Computed values

Compound & Space group & System & Functional & Density of states N(E) averaged over approximately E$_{F}$ ± 0.2 eV [states/eV per atom] \\
\hline
HfZrAuAg & P4mm & (110) facet, 4.9 Å slab & SCAN+rVV10 & 0.934 \\